Formula	Symmetry	System	experimental value	Functional	Remark	Result
Ga4 Mn3(31-1) surface	C2/m	-	-	r²SCAN	-	surface formation energy 1.12 J/m²
mercury(II) chromate	I41/amd	-	HgCrO4 (monoclinic): density = 6.06 g/cm³ (298 K)	r²SCAN+U	-	ρ 6.49 g cm⁻³; energy above the convex hull of competing phases 56 meV/atom
Y4CuTe4	P-43m	-	-	r²SCAN+rVV10	-	net magnetic moment μ 0.00 μB/atom
Ba6 Bi5 Cl30 Tl1	P-1	-	-	HSEsol	-	calculated electronic band gap 3.20 eV
Ir3Sb3Te8	Cmcm	-	-	r²SCAN	-	ρ 7.55 g cm⁻³; atomisation energy per atom 3.60 eV per atom; electronic density of states at the Fermi level N(EF) 0.216 per eV per atom
PdF4	Fdd2	-	-	HSE	-	calculated electronic band gap 2.99 eV
La2GaN3	C2/c	(010) surface	-	HSE06, as a correction to r²SCAN+rVV10	edges about 0.9 eV deeper on a face of like energy	HSE06 ionization potential of the most stable surface 2.73 eV; EA (HSE06) 0.10 eV
As1 Se3 Si2 Zr3	Pmmn	-	-	r²SCAN	-	ρ 6.22 g cm⁻³; energy above the convex hull of competing phases 23 meV/atom; atomisation energy per atom 5.30 eV per atom; electronic density of states at the Fermi level N(EF) 0.24 per eV per atom